Crystal  Space group  Case  Method  Remark  Result
Ru2TbB2  I4/mmm  -0.5% uniaxial strain along [110]  r2SCAN  -  net magnetic moment 1.23 μB per atom
MgZn2S3  P3m1  -  PET-OMAD-S (machine-learned potential)  -  mean lattice thermal conductivity at 300 K 17.02 W/(m K); lattice thermal conductivity across the c axis at 300 K 18.65 W/(m K); lattice thermal conductivity along the c axis at 300 K 13.75 W/(m K); mean lattice thermal conductivity at 300 K with a single isotope of each element 17.73 W/(m K)
Cu3Li  Pm-3m  -  PET-OMAD-S (machine-learned potential)  without LO-TO splitting  highest zone-center phonon frequency 428 cm⁻¹
ScTiRe4  F-43m  -  HSE06  doubtful: it includes the strain energy of another functional's geometry  formation energy -0.29 eV per atom
In2YNaI6  R3  -  r2SCAN  -  volume 43.2 Å³ per atom
Al8AuPt3  Pm-3m  -  LDA  -  volume 17.0 Å³ per atom
AlIn3SbP3  Pm  -  r2SCAN  -  volume 26.4 Å³ per atom
half-Heusler CoTiSb  -  -3% uniaxial strain along [110], other dimensions held  PBEsol  -  calculated band gap 1.00 eV
RbCeS2  R-3m  -1.2% uniaxial strain along [1-100]  HSE06  -  largest spin moment on one atom 0.984 μB; energy relative to the unstrained cell 1.015 meV/atom; uniaxial stress, positive in tension -0.797 GPa
Sn2Ge2SSe3  R3m  +0.75% uniaxial strain along [11-20]  r2SCAN  -  volume 25.3 Å³ per atom
PbZrS3Se  Cmc21  -  PET-OMat-S+D3(BJ) (machine-learned potential)  -  bulk modulus 28 GPa
MnCuAs  P4/nmm  -3% biaxial strain in the (001) plane  HSE12  not the ground state; doubtful: it relaxed to a cell whose proportions differ from the given one's by over 8%  volume 15.8 Å³ per atom